{"formula": "H_i defect in amorphous In-Ga-Zn oxide, cation ratio In:Ga:Zn = 2:1:1", "case": "mean over sites", "xc": "HSE", "remark": "a learned potential made the glass; not checked against measurements; only 8 of 32 sites gave a value; in r2SCAN it would probably ionise first at some sites; a larger cell would probably lower r2SCAN's barrier at most sites", "lowest single-hop barrier (charge -1, from H on metal to a hydroxyl) [eV]": 1.15}
{"formula": "gas-phase dissociative ionization e⁻ + dmap → (CH3)2NCH2CHO⁺ + CH3 + 2 e⁻", "case": "parent molecule: 1-dimethylamino-2-propoxyl radical", "xc": "PBE0-D3(BJ)//ωB97X-D3(BJ)", "remark": "not checked against measurements", "thermochemical threshold energy at 0 K [eV]": 8.30}